reaction 5 Ti(N(CH3)2)4(g) + 3 SiH4(g) → Ti5Si3(s) + 20 CH3NCH2(g) + 16 H2(g) / optB88-vdW//rev-vdW-DF2 (remark: this method missed its lab check, putting depositions too far uphill) / ΔE_el for the reaction 27.39 eV / Gibbs reaction energy at 200 °C, all gases at 1 bar each 5.56 eV / Gibbs reaction energy at 300 °C, all gases at 1 bar each 1.75 eV / Gibbs reaction energy at 400 °C, all gases at 1 bar each -2.10 eV
gas-phase protolysis Pt(MeCp)(CH3)Cl2 + HCl → Pt(MeCp)Cl3 + CH4 / r2SCAN-D4//ωB97X-D3(BJ) (remark: the same calculation in ωB97M-V missed its lab check on activation energies) / enthalpy of the singlet transition state for step 2 of 2 relative to the separated reactants at 298 K 132.0 kJ/mol
hexagonal Pd₂Si (dipalladium silicide) (No. 189), Os_{Pd}, energetically preferred site among the inequivalent ones / DFT (r2SCAN) / q_Bader(Os) -1.31 e / Os magnetic moment 0 Bohr magnetons / relaxation volume 0.7 Å3 / shortest osmium-silicon distance 2.35 Å / shortest osmium-palladium distance 2.89 Å
4H-carborundum, V_{C}–Al_{Si} pair, Si at the h site, C at the k site, total moment 0 μB for q = -1 and 1 μB for q = -2, metastable geometry for q = -1 / hybrid DFT (HSE06) (remark: the spin is unsure; a lower electronic state was found; such values missed their lab check) / relaxation energy in charge state -1, from the equilibrium geometry of charge state -2 0.56 eV / Huang–Rhys factor for lattice relaxation after the charge-state change -2 → -1, evaluated in charge state -1 15 / effective phonon frequency ħΩ for charge state -1 in the -1/-2 configuration coordinate diagram 34 meV / relaxation energy in charge state -2, from the equilibrium geometry of charge state -1 0.54 eV / Huang–Rhys factor for lattice relaxation after the charge-state change -1 → -2, evaluated in charge state -2 14 / effective phonon frequency ħΩ for charge state -2 in the -1/-2 configuration coordinate diagram 34 meV
alpha-aluminium oxide (No. 167), Zr_{Al}–Zr_{Al} pair, charge -1, spin 1/2, about Ci symmetry, nucleus: Zr with 6 O at 2.07 to 2.23 Å, part of the defect and with the most spin, mean of 2 alike / PBEsol on HSE06 geometries (remark: hardly checked against measurements for such a metal; much of the isotropic part may be the PAW potential's error; the isotropic part is numerically unsure by about 3 MHz; the orbital term is left out, and may be large; the isotropic part lacks core polarization) / isotropic ⁹¹Zr HFCC 22.2 MHz
amorphous In-Ga-Zn oxide (In:Ga:Zn = 3:2:1), In atom (bonded to 5 O; 2.64 Å from the defect) at interstitial H (charge -1; as a hydroxyl; nearest metals In at 2.6 Å, Ga at 2.6 Å, In at 2.6 Å, In at 2.6 Å and Ga at 2.9 Å) / LAK on r2SCAN geometries (remark: such values missed their lab check, which had only other elements; a learned potential made the glass; it may ionize in a larger cell; metals trap two of the electrons, and in HSE06 such forms are almost never as stable as charge +1) / ¹¹⁵In quadrupolar coupling constant C_Q 171 MHz
third transition state in the aqueous cleavage of the Zr-O bond of Zr(OSiH3)2(OH)-OSiH3 (a cluster model of a silicate of Zr) by HCl, 3 further explicit waters, etchant at 1 mol/L, its parts already together, a path on which the metal first binds the new group; at this point: Zr-O breaks / ωB97M-V/SMD//B3LYP-D4 / WBI(Zr–O_leaving) 0.14 / IAO partial charge of the central Zr 1.65 e / IAO partial charge of the leaving oxygen atom -0.86 e
hydroxyl-terminated wurtzite ZnO(0001) with bridging OH at a surface density of 5.6 nm⁻², surface O atom (bonded to Zn, and to Ti of the adsorbate; 0.6 Å above the adsorbate-free surface's top heavy atom) beside the adsorbed product of the step O-H* + Ti(OiPr)4 → O-Ti(OiPr)3* + iPrOH, adsorbate coverage of 0.92 per nm² / r2SCAN+rVV10 (remark: the slab has an unscreened polarization field; the product may have lower forms) / O-Zn bond distance 1.92 Å / bond length between surface O and adsorbate Ti 1.72 Å
surface reaction Si₃H₈* → SiH₃SiH₂SiH₂* + H* over NiSi(111) (Ni/Si termination) at a Me-amd coverage of 1.9 per nm², 1.54 nm² cell, Me-amd: N,N'-dimethylacetamidinate / r2SCAN+rVV10//rev-vdW-DF2 (remark: the same calculation in rev-vdW-DF2 missed its lab check on clean surfaces' barriers; the layer rearranges into a higher form than its reference, and a lower one may exist; the search may have missed a lower arrangement of the layer; the saddle is mainly another motion than the bond's breaking; a reactant or product has no intact minimum; the clean surface's cell may differ in width; it binds differently on the clean surface) / transition-state destabilization relative to the clean surface, both energies referenced to the gas (positive = less stable) 0.77 eV
the second transition state in the aqueous oxidation of the Si-Si bond of Si(SiH3)(SnH3)(OH)-SiH3 (a cluster model of SiGeSn) by H2O2, 3 further explicit waters, etchant at 1 mol/L, multistep oxidation; at this point: Si-O forms, Si-Si breaks, O-O breaks and 2 H transfers / B3LYP-D4/C-PCM / Si(central)–Si(leaving) bond length 2.442 Å / absolute value of the imaginary frequency 483 cm⁻¹
model 2 of an amorphous SiO₂ film on amorphous InGaZnO₄, O atom (bonded to 1 Si at 1.62 Å and 2 In at 2.04 to 2.36 Å; 3.1 Å from the defect's centre; 0.5 Å into the amorphous InGaZnO4 from the interface) at an O vacancy with added 2 H (charge +2; 1.1 Å into the amorphous SiO2 from the interface) in a stack / HSE06 ΔSCF (remark: atoms' shifts narrowly missed their lab check; one small model of the interface) / oxygen 1s binding energy minus its average over the interior of the amorphous InGaZnO₄ lacking the defect 1.92 eV
unmodified tantalum (110), ordered monolayer of the carboxylic acid C13H23F3O2 (R-COOH → RCOO* + ½ H2, R = 12,12,12-trifluorododecyl) / BEEF-vdW on rev-vdW-DF2 geometries (remark: this kind of calculation missed its lab check; at one density or more, a carboxylate has bent over, and binds through its carbon too) / grafting density giving the lowest per-molecule energy (of 3.26, 3.72 and 4.35) 3.26 molecules/nm²
Al₀.₂₅Ga₀.₇₅N(0001)–Al₂O₃ interface structure, O atom (bonded to 3 Al at 1.74 to 1.90 Å; 2.2 Å from the defect's centre; 3.0 Å into the amorphous Al2O3 from the interface at the Ga face (0001) of Al0.25Ga0.75N) at an O vacancy (charge 0; 3.6 Å into the amorphous Al2O3 from the interface at the Ga face (0001) of Al0.25Ga0.75N) in a stack / r2SCAN ΔSCF on HSE06 geometries (remark: atoms' shifts narrowly missed their lab check; one small model of the interface; the glass has partly ordered) / ΔBE (O 1s, same atom, with defect minus without) 0.10 eV
near-interface O vacancy in the nitrided SiO₂/4H-SiC system on the polar (0001) and (000-1) faces, 2.1 Å into the amorphous SiO2 from interface 1, the Si face, (0001), of 4H-SiC against nitrided SiO2, total charge +1, reaction: Si-H-Si → Si-Si + H on a nearby anion / r2SCAN + harmonic transition-state theory (remark: one path at one site in one model; only H's modes are counted; no tunnelling; not checked against measurements) / KIE (k_H/k_D) of the forward reaction at 125 °C 1.4 / KIE (k_H/k_D) of the forward reaction at 400 °C 1.4 / hydrogen/deuterium rate ratio of the back reaction at 125 °C 3.7 / hydrogen/deuterium rate ratio of the back reaction at 400 °C 2.2
the gas-phase protolysis RuH2Cl2 + H2 → RuH3Cl + HCl / PW6B95-D3(BJ)//ωB97X-D3(BJ) (remark: the same calculation in ωB97M-V missed its lab check on transition metals' reaction enthalpies; a species has a lower, rearranged form; a species is a high-lying singlet, not what would really form) / enthalpy of reaction at 298 K 111.2 kJ/mol
amorphous In-Ga-Zn oxide (In:Ga:Zn = 1:4:1), O atom (of a hydroxyl; neighbours Ga at 1.91 Å (which has 4 O), Ga at 1.98 Å (4 O); H at 0.988 Å; 0.99 Å from the defect) at interstitial H (charge -1; as a hydroxyl; nearest metals Ga at 2.5 Å, Ga at 2.5 Å, Ga at 2.7 Å, Ga at 2.9 Å and Zn at 2.9 Å) / HSE06 on r2SCAN geometries (remark: such values missed their lab check; a learned potential made the glass; metals trap two of the electrons, and in HSE06 such forms are almost never as stable as charge +1; includes a lasting rearrangement of the glass) / nuclear quadrupole coupling constant C_Q of ¹⁷O 7.27 MHz / EFG asymmetry parameter η 0.52
cubic GaP (gallium(III) phosphide) (No. 216), Ga PKA, 144-atom simulation box at 0 K, one trajectory at recoil energy 17.2 eV, 4 bonded P neighbours, knock-on along [-1 -0.72 0.65] at 11° to the direction towards one of them, P atom 2.3 Å forward along the recoil axis and 0.5 Å off it / r2SCAN molecular dynamics / PKA displacement at t = 650.77 fs 0.56 Å
amorphous In-Ga-Zn oxide (In:Ga:Zn = 2:1:2), Ga atom (bonded to 4 O; 3.81 Å from the defect) at an O vacancy with one H 2.1 Å away (charge -1; as H on metal; the missing O was bonded to 3 In and 1 Zn; the metals nearest to the vacant site are Zn at 1.7 Å, In at 1.7 Å, In at 2.1 Å, In at 2.6 Å and Zn at 3.6 Å) / DFT (r2SCAN) (remark: not checked against measurements; a learned potential made the glass; it may ionize in a larger cell; metals trap two of the electrons, and in HSE06 such forms are almost never as stable as charge +1; without the cell's charged background, about 0.2 eV higher per unit of positive charge; with the core hole its sign may differ) / initial-state Ga 1s core-level shift (CLS) from the mean Ga binding energy in the defect-free film 0.25 eV / initial-state Ga 1s core-level binding energy shift relative to the same atom in the defect-free structure 0.17 eV
amorphous Ga-Zn mixed oxide with a molar Ga-to-Zn ratio of 1:1, Ga atom (with a share of the trapped electrons; neighbours O at 1.86 and 1.94 Å; H at 1.59 Å; nearest metal Zn at 2.39 Å; 1.39 Å from the defect) at an O vacancy with one H 2.4 Å away (charge -1; as H on metal; the missing O was bonded to 1 Ga and 2 Zn; the metals nearest to the vacant site are Ga at 1.4 Å, Zn at 1.6 Å, Zn at 1.7 Å, Ga at 3.3 Å and Ga at 3.4 Å) / LAK ΔSCF on r2SCAN geometries (remark: not checked against measurements; a learned potential made the glass; metals trap two of the electrons; without the cell's charged background, about 0.2 eV higher per unit of positive charge) / ΔE_B(Ga 2p) with respect to the pristine-film Ga average -0.23 eV
fluorinated β-Ga2O3(010), with 2.9 terminal F and 8.7 bridging F per nm², band of the antisymmetric Ga-F stretch of F bonded to two Ga (4 modes per cell), cell area 1.4 nm² / r2SCAN+rVV10 (remark: not checked against measurements; noisy force constants) / per-cell infrared absorption intensity for light polarized normal to the surface 63 km/mol
gaseous SnF4(CO), name: carbonyltetrafluorotin / CCSD(T)//ωB97X-D3(BJ) (remark: not checked against measurements; DFT may falsely share the charge between the ion's pieces) / adiabatic ionisation potential (AIP) for forming the cation as weakly bound fragments 12.46 eV
reaction Ni(CH2CHCH2)(Cp)* → Ni(CH2CHCH2)* + (Cp)* on Ni-terminated δ-Ni2Si(100) (axes b < a < c) precovered with 5.7 CH3 per nm², surface cell area 1.05 nm² / RPBE//rev-vdW-DF2 (remark: the layer rearranges into a higher form than its reference, and a lower one may exist; any barrier to entering the layer is left out; no saddle, and the path may rise further) / apparent activation energy along the proposed path, relative to the reactant in the gas phase 1.82 eV
unmodified nickel (111), ordered monolayer of the alkyne C12H5F17 (R-C≡CH → RCC* + ½ H2, R = 1H,1H,2H,2H-perfluorodecyl), 3.21 molecules/nm², 1 per cell / optB88-vdW on rev-vdW-DF2 geometries (remark: not checked against measurements; uncertain by about 0.2 μB) / change in the ferromagnetic slab's spin magnetic moment on monolayer formation -1.3 μB per molecule
amorphous Si₄₀C₄₄H₆₀ (SiC:H, [H] = 42 at.%), reaction Si-CH3 + HBr → Si-Br + CH4 of one molecule with one Si-CH3 bond, site-averaged over 3 representative bonds / PBE0-D3(BJ) on r2SCAN+rVV10 geometries (remark: the same calculation in r2SCAN+rVV10 missed its lab check on reaction energies; the glass is a bond-switching model) / reaction energy E_rxn (w.r.t. the isolated molecule and bare glass, by-product outgassed, negative if downhill) -1.28 eV
solid In3(C2H6Sb)3(Me)6 (C2H6Sb has SMILES [CH3][Sb-][CH3]), P21/c phase, molecular solid, 4 formula units in each primitive cell / r2SCAN+rVV10//rev-vdW-DF2 (remark: the same calculation in rev-vdW-DF2 missed its lab check on differences between like compounds; melting and decomposition are ignored; a very soft mode may overstate the entropy and pressure) / log10 vapour pressure (Pa) at 100 °C 0.5
the reaction BBr2* → BBr* + Br* on Mo(110) / harmonic transition-state theory on r2SCAN+rVV10//rev-vdW-DF2 (remark: the same calculation in rev-vdW-DF2 missed its lab check on barriers; no saddle, as the path falls straight to the products; a reactant or product has no intact minimum) / log10 of the backward rate constant in site⁻¹ s⁻¹ at 300 °C and unit coverages -0.6
bare TiN(100), N atom (in C2H6N; bonded to 2 C, and to Ti of the surface) of the adsorbed product of the step Zr(NMe2)4 → Zr(NMe2)3* + NMe2*, coverage 0.86 per nm² / r2SCAN ΔSCF on r2SCAN+rVV10 geometries (remark: its lab check passed, but had no case like this; the program warned about the relaxation's electronic state; the product may have lower forms) / N 1s core-level shift excluding final-state screening, relative to the same line of the substrate -0.27 eV
gaseous CoH(cod), name: (1,5-cyclooctadiene)hydridocobalt / B2GP-PLYP-D3(BJ)//ωB97X-D3(BJ) (remark: not checked against measurements; a ground state's spin is unsure; spin-contaminated; an electronic state is unsure) / vertical IP 6.29 eV / adiabatic ionization energy (rearranged cation) 5.74 eV / electron affinity E(optimized neutral) − E(optimized anion) 0.44 eV
SiH2(CH3)2 adsorbed on W(110) / rev-vdW-DF2 (remark: this method missed its lab check) / E_ad (negative = bound) -2.31 eV / E_form (ref. CH₄(g), SiH₄(g), H₂(g)) -1.84 eV
Zn₂SnO₄ (P₄₁₂₂) with a 6.25% W fraction on the Sn sublattice (7.7×10²⁰ cm⁻³), periodically doped with neutral impurities, r2SCAN cell parameters from before doping, excluding SOC / LAK on r2SCAN geometries (remark: not checked against measurements; dopant states pin the Fermi level, so the carrier count is an estimate) / ΔE_VBM (doped minus undoped, host cores aligned) -0.032 eV / spectral weight retained by the valence band edge 96 % / atom-projected weight of W at the valence band edge E_V 0.0 % / VBM exchange splitting ΔE_ex (minority − majority) 0.003 eV / conduction-band shift ΔE_c relative to the undoped crystal, aligned at the host cores 0.035 eV / unfolded weight at the conduction band edge E_c 98 %
amorphous Ga-Zn mixed oxide with a molar Ga-to-Zn ratio of 2:1, Ga atom (bonded to 4 O; 3.62 Å from the defect) at an O vacancy (charge +2; the missing O was bonded to 2 Ga and 1 Zn; nearest metals Zn at 1.7 Å, Ga at 2.2 Å, Ga at 2.6 Å, Ga at 3.1 Å and Zn at 3.1 Å) / HSE06 on r2SCAN geometries (remark: such values missed their lab check; a learned potential made the glass; includes a lasting rearrangement of the glass) / nuclear quadrupole coupling constant C_Q of ⁷¹Ga -24.4 MHz
diamond cubic elemental silicon, Cᵢ–Al_{Si} pair, total magnetic moment 0 μB for q = +1 and 1 μB for q = 0, metastable configuration at q = +1 / HISS (remark: the same atoms are lower as another defect; one charge would lose its carrier to a band) / total mass-weighted distortion ΔQ (+1/0) 1.24 amu^½ Å / maximum atomic displacement between charge states +1 and 0 0.14 Å